otherwise H-covered Si(001)-2×1, band of the Si-Cl stretch of Cl bonded to Si (2 modes per cell) at the reacting site after the step SiH2Cl2(g) → SiH2Cl* + Cl* (at the two atoms of one dimer (bare Si and bare Sn)), 2.4 nm² cell | rev-vdW-DF2 (remark: the product may have lower forms) | harmonic wavenumber (intensity-weighted mean): 511 cm-1
a-SiO2 (4.1 OH/nm²), band of the O-H stretch of hydrogen-bonded OH bonded to Si (the lower in wavenumber of 2 such; one mode per cell) at the reacting site before the step O-H* + O-SiH3* → (O)2SiH2* + H2 (earlier: SiH3(NiPr2) binds at O-H and loses NiPr2 as HNiPr2), slab model with a cell area of 1.5 nm² | rev-vdW-DF2 (remark: such values missed their lab check in r2SCAN+rVV10; one small patch, and a learned potential made the glass) | harmonic wavenumber: 3315 cm-1